Computed values

According to rev-vdW-DF2, monolayer AlS in the GaSe structure on polar monolayer α-In2Se3 (2×2 on √3×√3 cells, rotated by 30°, the polar layer strained to fit, the polar layer's dipole towards GaSe-type AlS, which lies on its fourfold side) (remark: not checked against measurements) has a conduction band offset (GaSe-type AlS's edge minus the polar layer's) of 0.301 eV and a conduction band edge of GaSe-type AlS relative to the vacuum below the polar layer of -5.504 eV.
At the transition-state theory on HSE06-D3(BJ)//r2SCAN+rVV10 level, the reaction Ge2H6(g) + H* → GeH3* + GeH4(g) (exchange with a surface group; the molecule's Ge atom gives one of its own H atoms to the leaving group, and takes the surface's) at a surface Si atom on Si(001)-(2×1):H at an in-plane strain of +1.5% (2.44 nm² surface cell) (remark: not checked against measurements) shows a log10 of the rate constant of crossing the barrier in s⁻¹ (from the adsorbed state, 800 °C) of 6.1 and a log10 of the rate constant of crossing the barrier in s⁻¹ (from the adsorbed state, 1000 °C) of 7.3.
According to GGA-PBEsol, NiAl (CsCl prototype), Σ5 (210)[001] symmetric tilt GB, Cl on Ni site (one impurity atom per 0.73 nm²) (remark: not checked against measurements) has a segregation energy from a substitutional site in bulk NiAl (negative if bound) (most stable site) of -1.09 eV.
At the PBEsol ΔSCF on r2SCAN+rVV10 geometries level, a surface Hf atom (bonded to 6 O, and to O of the adsorbate; 1.3 Å below the adsorbate-free surface's top heavy atom) beside the adsorbed product of the step MoO2Cl2 → MoO2Cl* + Cl* on pristine monoclinic HfO2(-111) (areal coverage of 0.76 per square nanometer) (remark: its lab check passed, but had no case like this; the product may have lower forms; less sure for a transition metal in a compound) shows a core-level Hf 4f7/2 binding-energy shift (relative to the substrate's own line) of 0.21 eV.
At the r²SCAN level, an O atom (neighbours Ga at 1.81 Å (which has 3 O), In at 2.10 Å (6 O), In at 2.25 Å (6 O); 2.85 Å from the defect) at an O vacancy (charge +1; the missing O was bonded to 1 Ga and 3 Zn; nearest metals Ga at 1.8 Å, Zn at 2.1 Å, Zn at 2.2 Å, Zn at 2.2 Å and In at 2.9 Å) in amorphous In-Ga-Zn-O (In:Ga:Zn = 1:1:2) (remark: a learned potential made the glass; it may ionize in a larger cell; this form is never the stable one in HSE06) shows a net s spin on the atom (in its PAW sphere) of 0.005 electrons and a net p spin on the atom (in its PAW sphere) of 0.055 electrons.
At the ωB97M-V/C-PCM//B3LYP-D4 level, the HF-aided aqueous reaction of water with the SiGe model cluster SiH2(GeH3)-GeH3 that breaks the Si–Ge bond (3 extra explicit H2O, [etchant] = 1 M, direct route, no adduct) (remark: this method missed its lab check) shows a Gibbs energy of the reactant complex relative to the separated reactants (25 °C) of 41.4 kJ/mol, a Gibbs energy of the first transition state relative to the separated reactants (Si-O forms, Si-Ge breaks and H transfer, 25 °C) of 136.2 kJ/mol, a Gibbs energy of the intermediate relative to the separated reactants (with the bond broken and a new group on the center, 25 °C) of 128.9 kJ/mol, a Gibbs energy of the second transition state relative to the separated reactants (4 H transfers, 25 °C) of 128.1 kJ/mol and a Gibbs energy of the product complex relative to the separated reactants (25 °C) of -15.5 kJ/mol.
According to CCSD(T)//ωB97X-D3(BJ), the gas-phase dissociative electron attachment e⁻ + SnMe3(OH) → SnMe3⁻ + OH (remark: not checked against measurements) has a thermochemical threshold energy at 0 K of 2.53 eV.
At the r2SCAN+rVV10 level, the etch step *Zn + *OH + HCl(g) → *Zn-Cl + H2O(g) (HCl turning OH into H2O, with its Cl going to Zn; once the site has reacted with 1 HCl) on adsorbate-free amorphous InGaZnO4 (1.16 nm² surface cell) (remark: not checked against measurements; one patch of a glass that a learned potential made) shows a reaction energy (from the separated reactants to the separated products) of 0.42 eV.
According to PBE0-D3(BJ)//ωB97X-D3(BJ), the H⁻ + AsH(CF3)⁺ (rearranged) ion-pair channel of gas-phase AsH2(CF3) under electron impact (remark: not checked against measurements) has a thermochemical threshold energy at 0 K of 11.33 eV.
According to r2SCAN on r2SCAN+rVV10 geometries, the reaction Si-O + H2O → Si-OH + H-O of one molecule with one Si-O bond in amorphous MgSiO3 (at one 1.6 Å bond picked for a low transition state, with the attacked Si bonded to 4 O, and the leaving O to 1 Si and 3 Mg at angles of 116°, 118° and 139° to the bond) (remark: the same calculation in r2SCAN+rVV10 missed its lab check on reaction energies; a learned potential made the glass; other bonds change too; the search is unsure in glasses with a metal; the attacked bond doesn't fully break; counted from a lower form of the glass) has a reaction energy (from the free gas and the empty glass, negative if favourable) of 0.02 eV.
According to PBE0-D3(BJ)/SMD//B3LYP-D4, the wet-etch reaction in which OH⁻(aq) breaks the Si-Si bond of silicon native oxide modeled as a SiH(OSiH3)2-SiH3 cluster (1 M etchant, 3 more waters treated explicitly, associative channel) (remark: this method missed its lab check; rough, as its top isn't a saddle) has a Gibbs energy barrier at 25 °C (largest rise from the reactants or any minimum reached first) of 42.2 kJ/mol and a log10 of the Eyring rate per bond in s⁻¹ (25 °C, 1 mol/L of etchant) of 5.4.
At the transition-state theory on rev-vdW-DF2//r2SCAN+rVV10 level, the reaction MoO2Br2 → MoO2Br* + Br* at a full inhibitor layer of acetylacetone (enol) (bound by Hacac → C5H7O2* + ½ H2; 3.4 per nm²) on bare TiN(100) (1.78 nm² cell, gas at 10 Pa) (remark: not checked against measurements; from a constrained structure, not a true saddle; its electronic state is in doubt; the adsorbed precursor is ionized, so this holds only at about one per cell; the product can fall back, so it assumes a further step that takes 1 s; with estimated vibrations) shows a log10 of the net rate per site in s⁻¹, ignoring competing reactions (250 °C) of -11.7, a log10 of the net rate per site in s⁻¹, ignoring competing reactions (400 °C) of -12.2 and a log10 of the net rate per site in s⁻¹, ignoring competing reactions (550 °C) of -12.6.